Computed values

| Compound | Space group | Case | Method | Remark | Result |
|---|---|---|---|---|---|
| C4O2Se4 | P2_1/c | +1.5% biaxial strain in the (010) plane, other dimensions held | rVV10 | doubtful | orientationally averaged effective hole mass (harmonic average) 2.695 m_e |
| VRb2FrTe4 | I-42m | - | SOGGA11 | - | ΔEf -0.74 eV per atom |
| Co3Fe2Mn5 | P4/mmm | -2% biaxial strain in the (100) plane | DFT-PBEsol | - | cell parameter along the c axis 13.72 angstrom; theoretical density 8.706 g/cm³; mean distance to the closest neighbouring atom 2.403 angstrom; distance from iron to the closest atom in its first coordination shell 2.394 angstrom; longest Fe bond length in the first coordination shell 2.399 angstrom; lattice strain perpendicular to the (100) planes 2.546 % |
| hexagonal FeMnGe | - | - | MGGAC | - | magnetic moment per atom 2.02 Bohr magnetons per atom |